First-principles data

We ran r2SCAN+rVV10 shifted to the HSE06 gap on tetragonal SnCdTl2Te4 (space group #121) and found that its calculated absorption onset energy minus bandgap is 0.64 eV, its direct absorption edge (α = 10 μm⁻¹) is 1.90 eV, its direct optical absorption coefficient α at λ = 589 nm is 17 per μm and its ideal solar cell efficiency for a 0.5 μm thick absorber with direct absorption only is 14.1 %.

When orthorhombic Cu3PdLa2 (space group #25) is calculated with r²SCAN, the Cu 3d orbital occupancy per atom is 9.7 and the occupied Cu 3d band center relative to the Fermi level is -3.10 eV.

We ran r²SCAN on CaPd2PtB (space group P4mm) and found that its mean imaginary part of the interband dielectric function from 800 to 2500 nm is 23.

We ran HSE on monoclinic Ga2Sr3S6 (space group #15) and found that its calculated smallest direct band-gap energy Eg,dir is 3.99 eV and its calculated E_gap with SO coupling is 3.99 eV.

We ran r²SCAN on tetragonal FeSr2O3S (space group #129) and found that its 4d-projected local density of states at the Fermi level per eV per strontium atom is 0.012, its 3d-projected local density of states at the Fermi level per eV per iron atom is 0.32, its 2p-projected local density of states at the Fermi level per eV per oxygen atom is 0.087 and its 3p-projected local density of states at the Fermi level per eV per sulfur atom is 0.16.

When orthorhombic CdTlKGeTe4 (space group #23) is calculated with r2SCAN+rVV10, the modulus of elasticity in shear is 13.9 GPa, the Young's modulus E is 35.2 GPa, the negative ratio of transverse to axial strain is 0.26, the density is 6.11 g cm⁻³, the bulk modulus B is 24.5 GPa and the universal anisotropy index A^U is 0.28.

When monoclinic RuK2Cs2O4 (space group #12) is calculated with r²SCAN, the principal component of the electric field gradient at the oxygen site is -1.98 ×10²¹ V/m², the O-site field-gradient asymmetry parameter is 0.30, the magnitude of the O quadrupole coupling constant is 1.23 MHz and the O NQR frequency ν_NQR (highest line) is 0.361 MHz.

When Ti8C3ON4 (space group R-3m) is calculated with r²SCAN, the interband part of Im ε(ω) at a photon energy of 3 eV is 8.3 and the interband part of Im ε(ω) at a photon energy of 5 eV is 8.6.

We ran HSE on orthorhombic CdSr2RbF8 (space group #47) and found that its largest magnitude of the magnetisation integrated over one F-centred atomic sphere is 0.48 Bohr magnetons.

When trigonal Cu2MgP2 (space group #164) is calculated with r²SCAN, the σ_abs/V for a small spherical nanoparticle in water at λ = 400–700 nm is 33 μm²/μm³ and the σ_abs/V for a small spherical nanoparticle in water at λ = 700–1350 nm is 7.1 μm²/μm³.

When monoclinic C19H13BrO2 (space group #4) is calculated with r2SCAN+rVV10, the energy above the hull (EAH) is 194 meV atom⁻¹, the energy of cohesion is 5.35 eV per atom and the density is 1.66 g cm⁻³.

When monoclinic SrCaSnP2O8 (space group #11) is calculated with r²SCAN, the magnitude of the Ca quadrupole coupling constant is 2.14 MHz, the Ca NQR frequency ν_NQR (highest line) is 0.424 MHz, the principal component of the electric field gradient at the tin site is -32.4 ×10²¹ V/m² and the Sn-site field-gradient asymmetry parameter is 0.03.

When hexagonal Ga2InMg3Gd3 (space group #189) is calculated with r²SCAN, the 5d-projected local density of states at the Fermi level per eV per gadolinium atom is 0.21, the 4f-projected local density of states at the Fermi level per eV per gadolinium atom is 0.011, the 5s-projected local density of states at the Fermi level per eV per indium atom is 0.002, the 5p-projected local density of states at the Fermi level per eV per indium atom is 0.074, the 4s-projected local density of states at the Fermi level per eV per gallium atom is 0.002 and the 4p-projected local density of states at the Fermi level per eV per gallium atom is 0.11.

We ran r2SCAN+U shifted to the HSE06 gap on Rb3NiO3 (space group Cmcm) and found that its direct absorption edge (α = 1 μm⁻¹) is 2.84 eV, its calculated absorption onset energy minus bandgap is 0.03 eV, its direct absorption edge (α = 10 μm⁻¹) is 2.84 eV, its direct optical absorption coefficient α at λ = 589 nm is 0.00 per μm and its ideal solar cell efficiency for a 0.5 μm thick absorber with direct absorption only is 4.9 %.

When tetragonal Ni2EuSi2 (space group #139) is calculated with r²SCAN, the hyperbolic window width is 0.00 eV and the mean imaginary part of the interband dielectric function from 800 to 2500 nm is 35.

When tetragonal FeMgSc2C (space group #123) is calculated with r²SCAN, the magnitude of the Mg quadrupole coupling constant is 3.58 MHz, the Mg NQR frequency ν_NQR (highest line) is 1.07 MHz, the principal component of the electric field gradient at the iron site is -8.41 ×10²¹ V/m², the Fe-site field-gradient asymmetry parameter is 0.00, the principal component of the electric field gradient at the carbon site is -1.84 ×10²¹ V/m² and the C-site field-gradient asymmetry parameter is 0.00.